Computed values

At the r2SCAN+rVV10 level, the reaction SiMe3(NMe2) → C5H14NSi* + H* (by C-H scission; SiMe3(NMe2) = (dimethylamino)trimethylsilane) on bare Mo(110) (1.12 nm² cell) shows a q_Bader of the reacting Mo atom at the transition state of 0.21 e, a q_Bader of the reacting C atom at the transition state of -1.02 e and a q_Bader of the reacting H atom at the transition state of -0.13 e.